First-principles data

Compound; Symmetry; Theory; Remark; Result
ScInN2; Pmmn; PET-OMAD-S (machine-learned potential); -; formation energy -0.94 eV per atom
V6Sn2O; P-3m1; DFT-r2SCAN; -; density of states within about 0.2 eV of the Fermi energy 0.593 states/eV per atom
BaRh2GeAs; Fmm2; PET-OMAD-S (machine-learned potential); -; V/N 20.8 Å^3/atom
NiZnSi; P4_2/mmc; DFT-HSE06; -; bulk modulus B_0 132 GPa
BiAsTa2O8; P-1; DFT-PBEsol; -; formation energy -2.24 eV per atom
CsNbBr6; R-3m; DFT-r2SCAN; -; "ρ 3.768 g cm⁻³; average nearest-neighbor distance ⟨d_NN⟩ 2.728 Å; unit-cell parameter a 7.344 Å; c 19.96 Å; average distance from the Br site to the atoms in its nearest-neighbour shell 2.529 Å"
HfTi2Fe3Al6; Imm2; PET-OMat-S (machine-learned potential); without LO-TO splitting; maximum zone-center phonon frequency (no LO-TO splitting) 411 1/cm
MgHg2Se2Te; Imm2; DFT-HSE06; -; theoretical bandgap 0.87 eV